Computed values

* a free-standing (111) film of 2 cation layers cut from polar orthorhombic (Pca21) HfO2, polar axis c, with 1 × (F⁻ added on the positive face and O replaced by F on the negative face) per 45 Å² cell: r²SCAN+rVV10 (remark: not checked against measurements; the k-mesh can miss a band edge) ionisation energy E_I on the P+ side 7.66 eV, ionization potential (IP) of the negative polar face 7.03 eV, EA of the positively polarized surface 3.05 eV, electron affinity (negative polarization face) 2.42 eV, computed band gap E_g (counting any surface states) 4.61 eV
* an O vacancy near the interface of amorphous Al2O3 on amorphous InGaZn4O7, 6.4 Å into the amorphous InGaZn4O7 from interface 1, at a site bonded to 1 Ga + 1 In + 2 Zn: HSE06 (remark: one site in one model; the glass itself may hold the carrier; not converged with the cell's size; a lower structure may be missing; this method missed its lab check; includes rebonding) mass-weighted distortion ΔQ (+2/0) 18.4 amu^½ Å
* the gas-phase oxidative addition Ru(CO)4 + CH3OH → RuH(CH3O)(CO)4: transition-state theory with Eckart tunneling on CCSD(T)//ωB97X-D3(BJ) (remark: the same calculation in ωB97M-V missed its lab check on rates; may be far slower at low pressure; its basis overbinds saddles with such heavy atoms, so the barrier is probably too low) log₁₀[k_∞(100 °C)/(cm³ molec⁻¹ s⁻¹)] -23.4, log₁₀[k_∞(200 °C)/(cm³ molec⁻¹ s⁻¹)] -21.7, log₁₀[k_∞(300 °C)/(cm³ molec⁻¹ s⁻¹)] -20.4, log₁₀[k_∞(400 °C)/(cm³ molec⁻¹ s⁻¹)] -19.5
* the second intermediate in the aqueous cleavage of the Si-O bond of Si(OH)F2-OSiH3 (a cluster model of SiO2) by HF2⁻ with NH4⁺, 3 further explicit waters, etchant at 1 mol/L, its parts already together, associative path; at this point: adduct: B3LYP-D4/C-PCM distance between the central Si and the leaving O 1.735 angstrom
* 2H-MoS₂:V (P63/mmc, 12.5% Mo-site substitution, [V] = 2.3×10²¹ cm⁻³), bulk layered host at its undoped r2SCAN+rVV10 lattice constants, regularly spaced neutral dopants, without spin-orbit effects: HSE06 on r²SCAN+rVV10 geometries (remark: not checked against measurements) doping-induced shift of the lowest level of the split conduction band edge 0.104 eV, CB-edge spectral weight in the lowest split level 74 %, doping-induced energy shift of the second level from the bottom of the split CB edge manifold 0.180 eV, spectral weight of the second-lowest level of the split conduction band edge 23 %
* NH₂/NH-terminated a-Si₃N₄ after NH₂ → Br exchange at 3.4 sites/nm² (rearranged structure), surface unit cell of 1.16 nm²: HSE06//r²SCAN+rVV10 (remark: a rebuilt layer, which a real surface needn't reach; one patch of a glass that a learned potential made) valence band maximum of the slab's upper half relative to vacuum -6.81 eV, CBM of the slab's upper half vs. vacuum -1.49 eV
* a-InZnO (In:Zn = 1:3), Zn atom (bonded to 4 O; 3.25 Å from the defect) at an O vacancy holding two H (charge 0; as two H on metals; the missing O was bonded to 1 In and 3 Zn; nearest metals Zn at 2.1 Å, Zn at 2.1 Å, Zn at 2.3 Å, In at 2.3 Å and Zn at 3.2 Å): r2SCAN (remark: such values missed their lab check; a learned potential made the glass) ⁶⁷Zn quadrupolar coupling constant C_Q 17.1 MHz, asymmetry parameter of the nuclear quadrupole interaction 0.54
* a-Al₂O₃ with OH coverage of 7.2 nm⁻², surface Al atom (bonded to 5 O, and to P of the adsorbate; 2.0 Å below the adsorbate-free surface's top heavy atom) beside intact adsorbed PH3, areal coverage of 0.90 per square nanometer: r²SCAN on r²SCAN+rVV10 geometries (remark: one small patch, and a learned potential made the glass; the surface is metastable, as it has a lower form) ground-state Bader charge of Al 2.50 e, final-state Bader charge of Al, including the core-hole charge 2.86 e
* YAl₃N₄ in #8, As_N center, chemically ordered alloy, host site 2a with 4-fold Al coordination, d_avg = 2.02 Å, in the growth limit that most favors the defect, μ_As = -0.75 eV and μ_N = -1.03 eV vs. the elements: r²SCAN with HSE06 band edges (remark: a lower state may be missing; the host itself is unstable; the chemical potentials are unsure; an unsure finite-size correction; not checked against measurements) ΔE_f(q = +4) with the Fermi energy at the VBM -1.16 eV, ΔE_f(q = +3) with the Fermi energy at the VBM -1.25 eV
* a single Cu adatom at a close-packed step of Rh(100): PBEsol (remark: the same calculation in r2SCAN+rVV10 missed its lab check on metal adatoms) atomic adsorption energy at the ascending step edge, relative to the free atom (negative if bound) -4.287 eV
* S at the asymmetric 35.4° grain boundary (1 -4 1)/(-11 -4 5) (Σ27) in L12 Al3Sc, putative ground state, 1.88 solutes/nm²: PBEsol (remark: not checked against measurements; the solute changed the boundary's structure; a lower structure may exist) mean E_seg per solute atom (vs. most stable site in bulk Al₃Sc, negative = bound) -3.60 eV
* P(ads) on the (Al,Co)-terminated (110) face of CoAl, 1.5 P/nm², most stable site: rev-vdW-DF2 vertical offset of P above the highest atoms of the clean substrate 1.53 angstrom, nearest-neighbor P–Co distance 2.16 angstrom, nearest-neighbor P–Al distance 2.60 angstrom, QTAIM charge of P -0.61 e
* AlEt3 adsorbed on hydroxylated wurtzite ZnO(10-10), with 3.0 terminal OH, 3.0 bridging OH and 3.0 H2O per nm², coverage 0.75 per nm², intact: HSE06-D3//r²SCAN+rVV10 (remark: not checked against measurements; counts from the monomer, though the vapour can be largely dimers; a bond of the surface opens) ΔE_ads (negative means binding) -1.82 eV
* the reaction cyclo[CH(SiI2)CHCHCHCH]* → cyclo[CH(SiI)CHCHCHCH]* + I* on Si-terminated TiSi(210) (axes b < c < a): rev-vdW-DF2 (remark: not checked against measurements) reaction energy with each species adsorbed separately 0.01 eV
* Ta(NMe2)5 adsorbed on a free monolayer of MoS2, with one top S in 16 missing, not dissociated, surface concentration 0.72E14 cm-2: rev-vdW-DF2//r²SCAN+rVV10 (remark: not checked against measurements; the gap nearly closes, so it's sensitive to the cell and method) ΔE_ads (negative means binding) -0.85 eV
* third transition state in the aqueous cleavage of the Si-Si bond of SiH(NH2)2-SiH3 (a cluster model of silicon-rich nitride) by HF2⁻, 3 further explicit waters, etchant at 1 mol/L, associative path; at this point: Si-Si breaks: B3LYP-D4/C-PCM Si(central)–Si(leaving) bond length 3.061 angstrom, magnitude of the imaginary vibrational frequency 162 cm⁻¹
* gaseous CF3OCF=CF2, name: perfluoro(methyl vinyl ether): PBE0-D3(BJ)//ωB97X-D3(BJ) (remark: this method's mean absolute error is over its lab check's limit) EA_adiab 0.29 eV
* the aqueous cleavage of the Si-N bond of Si(NH2)2F-NHSiH3 (a cluster model of silicon nitride) by water (helped by F⁻), 3 further explicit waters, etchant at 1 mol/L, associative path: ωB97M-V/SMD//B3LYP-D4 (remark: this method missed its lab check) free energy of adduct intermediate IM3 with respect to the isolated reactants at 25 °C 36.9 kJ/mol, ΔG(TS4) vs. separated reactants (Si–N cleavage, 25 °C) 41.1 kJ/mol, relative Gibbs energy of the post-reaction complex (25 °C, separated reactants as zero) -38.3 kJ/mol
* [Au(NH₃)(H₂O)₃]³⁺ dissolved in water, square planar, S = 0: B3LYP-D4/C-PCM with 12 explicit outer waters average Au–NH3 bond length 2.019 angstrom, average Au–O_w bond distance 2.015 angstrom, number of hydrogen bonds accepted from the solute by outer-shell water molecules 8, n_HB accepted from outer-shell waters 2
* H interstitial in amorphous In-Ga-Zn-O (In:Ga:Zn = 3:1:1), number of atoms: 168, sample index: 8: HISS (remark: a learned potential made the glass; not checked against measurements; the trap may ionise in a larger cell) E_C − ε(+1/-1) with each charge state at its lowest-energy site -0.66 eV
* GaH + H⁺ + 2e⁻ channel in the electron ionization of gas-phase GaH₂: ωB97M-V//ωB97X-D3(BJ) (remark: not checked against measurements) reaction threshold energy from thermochemistry at 0 K 15.07 eV
* gaseous RhCp(PMe3), name: (cyclopentadienyl)(trimethylphosphine)rhodium: PBE0-D3(BJ)//ωB97X-D3(BJ) (remark: the singlet is spin-contaminated, so the true gap may differ much; a ground state's spin is unsure) E(singlet) − E(triplet) 0.12 eV
* amorphous SiO2 with 4.1 OH per nm², reaction O-H* + MoOCl4 → O-MoOCl3* + HCl at a full inhibitor layer of (dimethylamino)trimethylsilane (bound by SiMe3(NMe2) + H* → SiC3H9* + C2H7N; 2.8 per nm²), less one molecule per cell,, 1.45 nm² cell: optB88-vdW//r²SCAN+rVV10 (remark: not checked against measurements; one patch of a glass that a learned potential made; the slab has a lower form) TS energy relative to separated reactants 0.20 eV, surface reaction barrier starting from the adsorbed state 1.01 eV, TS energy on the inhibited surface relative to that on the uninhibited surface, each at its best site 0.62 eV, E(adsorbed products) − E(separated reactants) -0.25 eV, reaction energy to the fully separated products, referenced to the separated reactants 0.05 eV
* short-circuited SrRuO₃/PbTiO₃/SrRuO₃ (001) capacitor with a tetragonal P4mm film and SrO-terminated electrodes, 17 cation planes thick, ending in TiO2, cubic perovskite SrRuO3 strained to fit the film, abrupt single-domain model, with Hf in place of all the outermost cations at its top interface, at the bottom electrode: PBEsol with a finer k-mesh on r²SCAN+rVV10 geometries (remark: the same calculation in r2SCAN+rVV10 missed its lab check; sensitive to spin; a band edge is near the Fermi level in r2SCAN+rVV10, so carriers may spill into the film; carriers spilled into the film in r2SCAN+rVV10, so barriers and fields reflect a pinned band edge, not the interface; includes any change in the interface's bonding) ferroelectric modulation of the electron barrier height (polarisation away from minus towards the electrode) 1.55 eV